compound  system  method  remark  result
the transition state of the gas-phase protolysis WH3F3 + H2 → WH4F2 + HF  singlet path  ωB97X-D3(BJ)  -  absolute value of the imaginary frequency 622 1/cm; W–H distance for the extra bond between the two reactants 2.10 angstrom; Mayer bond order of the additional W–H bond between the two reactants 0.14; sum of Hirshfeld charges on the atoms of the first reactant -0.02 e
initially bare Pd(111), after adsorbing 3.8 Br per nm²  reaction Br(g) → Br(surface), 0.79 nm² cell  RPBE//r2SCAN+rVV10  r2SCAN+rVV10 missed its lab check; its electronic state is in doubt; r2SCAN+rVV10's magnetism here may be an artefact  avg. reaction energy, zero to current coverage -2.38 eV
amorphous In-Ga-Zn-O (In:Ga:Zn = 3:1:1)  O atom (bonded to 3 In and 1 Zn; 3.13 Å from the defect) at an O vacancy with one H 2.7 Å away (charge -1; as H on metal; the missing O was bonded to 2 In and 1 Ga; the metals nearest to the vacant site are In at 1.5 Å, Ga at 1.7 Å, In at 2.9 Å, Zn at 3.2 Å and In at 3.3 Å)  HSE06 on r2SCAN geometries  such values missed their lab check; a learned potential made the glass; metals trap two of the electrons, and in HSE06 such forms are almost never as stable as charge +1; includes a lasting rearrangement of the glass  ¹⁷O NMR quadrupolar coupling parameter C_Q 2.65 MHz
2H-aluminum nitride  nitrogen–silicon complex (Nᵢ–Si(Al)), charge +1, spin 1/2, about Cs symmetry, nucleus: Al with 4 N at 1.87 to 1.89 Å, 4.21 Å from the atom with the most spin, mean of 2 alike  HSE06  the isotropic part lacks core polarization  ²⁷Al Fermi contact coupling A_iso 3.70 MHz; axial part b of the aluminum-27 hyperfine interaction (A∥ = A_iso + 2b) 0.50 MHz
zinc-blende GeSi  gold atom occupying a silicon lattice site (Au(Si)), alloy with ordered site occupancy, spin-only moment 0 μ_B at charge state -1, 1 μ_B at charge state -2  HSE06  the spin is unsure; the same atoms are lower as another defect  mass-weighted displacement ΔQ between charge states -1 and -2 2.02 amu^½ Å; ΔR_max between charge states -1 and -2 0.08 angstrom
otherwise pristine InAs(001)-(2×4)β2  reaction PH3(g) + CH3* → PH2* + CH4(g) (exchange with a surface group; the molecule's H atom bonds to the surface group's C atom, and the rest of the molecule stays on the surface) at a surface In atom at the trench's edge, H bonded to a neighbouring As, A = 2.96 nm² per cell  r2SCAN+rVV10  not checked against measurements  activation barrier from the adsorbed state 1.16 eV; apparent activation energy (TS relative to the separated reactants) 0.44 eV; energy barrier of the reverse surface reaction, from adsorbed products 1.21 eV
freestanding (100)-oriented tetragonal Hf₀.₅Zr₀.₅O₂ (P42/nmc) thin film with a thickness of 8 cation layers  indices in the a, b, c = 3.6, 3.6, 5.2 Å setting, Hf/Zr alternating plane by plane, after adsorption of 1 HF per side per 37 Å² cell  PBEsol on r2SCAN+rVV10 geometries  not checked against measurements; it may have no barrier to the lower form; only metastable  surface energy γ (mean of both faces, relative to the crystal and free HF at 0 K) 0.41 J m⁻²; total energy referenced to the bulk monoclinic (P21/c) crystal and isolated HF molecules at T = 0 K 224.7 meV per cation
a-InZnO (In:Zn = 1:1)  O atom (bonded to 2 In and 2 Zn; 3.97 Å from the defect) at interstitial H (charge +1; as a hydroxyl; nearest metals In at 2.6 Å, In at 2.7 Å, In at 2.8 Å, Zn at 3.0 Å and In at 3.1 Å)  r²SCAN  such values missed their lab check; a learned potential made the glass  ¹⁷O NMR quadrupolar coupling parameter C_Q 3.14 MHz; electric field gradient asymmetry parameter 0.59